{"compound": "K2Zn3Sn2Sb6", "space_group": "I-43m", "system": "Zn interstitial (Zn_i)", "method": "DFT (r2SCAN)", "Δμ_tot of the cell upon incorporation of a single Zn atom [μ_B]": 0.00}
{"compound": "Mn5N3", "space_group": "I4/mmm", "method": "DFT (r2SCAN)", "net magnetization [Bohr magnetons per atom]": 0.00}